First-principles data

compound  space group  case  functional  E$_{surf}$ [J m⁻²]
LaCu$_{3}$ intermetallic  R$\bar{3}$m, no. 166  (01$\bar{1}$5) slab  r2SCAN+rVV10  1.37